Simulation summary

RbMgBO3 (space group P213), (210) surface / DFT (r2SCAN) / surface energy 0.73 J/m²
SrO3 (space group Aea2), (120) surface / DFT (r2SCAN) (remark: may be polar) / surface energy 0.88 J/m²
Li3Mg8Ag (space group C2/m), (11-1) surface / DFT (r2SCAN) / surface energy 0.77 J/m²
CaPdSn2 (space group Cmcm), (170) surface / DFT (r2SCAN) / surface energy 0.67 J/m²